{"formula": "2H beta-GaSe", "case": "+1.5% uniaxial strain parallel to [1-100]", "xc": "LDA", "energy relative to the unstrained structure [meV/atom]": 1.380, "uniaxial normal stress (compression negative) [GPa]": 1.347}
{"formula": "MgZnSe2", "sg": "R-3m, no. 166", "case": "(10-10)-plane biaxial strain: -2.4%", "xc": "SCAN+rVV10", "energy relative to the unstrained structure [meV/atom]": 10.93, "mean in-plane stress (negative in compression) [GPa]": -3.757}
{"formula": "Ti6Nb4CoPd", "sg": "I4/mmm, no. 139", "case": "(110)-plane biaxial strain: +1%", "xc": "MACE-MPA-0 (machine-learned potential)", "energy relative to the unstrained structure [meV/atom]": 0.661, "mean in-plane stress (negative in compression) [GPa]": 0.640}
{"formula": "CaScZn4", "sg": "Pmmm, no. 47", "case": "(001)-plane biaxial strain: +2%", "xc": "PET-MAD-S 1.6 (machine-learned potential)", "energy relative to the unstrained structure [meV/atom]": 5.380, "mean in-plane stress (negative in compression) [GPa]": 2.237}
{"formula": "Sr2NbO4", "sg": "I4/mmm, no. 139", "case": "-1% uniaxial strain parallel to [110]", "xc": "MACE-MPA-0 (machine-learned potential)", "energy relative to the unstrained structure [meV/atom]": 0.519, "uniaxial normal stress (compression negative) [GPa]": -1.106}
{"formula": "Sr2Ir2AlSi", "sg": "P4mm, no. 99", "case": "(001)-plane biaxial strain: -1.5%", "xc": "MACE-MPA-0 (machine-learned potential)", "energy relative to the unstrained structure [meV/atom]": 4.700, "mean in-plane stress (negative in compression) [GPa]": -2.078}
{"formula": "Ca2MgN2", "sg": "C2/m, no. 12", "case": "(001)-plane biaxial strain: +1%", "xc": "MACE-MPA-0 (machine-learned potential)", "energy relative to the unstrained structure [meV/atom]": 1.419, "mean in-plane stress (negative in compression) [GPa]": 1.291}
{"formula": "CsRbCd2P2", "sg": "P4mm", "case": "+1.6% biaxial strain in the (001) plane", "xc": "PBEsol", "energy relative to the unstrained structure [meV/atom]": 2.689, "mean in-plane stress (negative in compression) [GPa]": 0.953}
{"formula": "Ga2AlBP4", "sg": "P3m1", "case": "-1.5% biaxial strain in the (10-10) plane", "xc": "r2SCAN+rVV10+SOC", "energy relative to the unstrained structure [meV/atom]": 5.975, "mean in-plane stress (negative in compression) [GPa]": -3.589}
{"formula": "anhydrite (CaSO4)", "sg": "Cmcm", "case": "+1.6% uniaxial strain along [100], other dimensions held", "xc": "r2SCAN", "energy relative to the unstrained structure [meV/atom]": 1.291, "uniaxial normal stress (compression negative) [GPa]": 1.970}
{"formula": "TaW3Mo4", "sg": "Pmmm, no. 47", "case": "(100)-plane biaxial strain: +1.5%", "xc": "r2SCAN", "remark": "doubtful", "energy relative to the unstrained structure [meV/atom]": 12.52}
{"formula": "Y2O2BrI", "sg": "P4mm, no. 99", "case": "applied [110]–[001] shear of +6.75%", "xc": "rVV10", "energy relative to the unstrained structure [meV/atom]": 4.493, "shear stress component [GPa]": 0.975}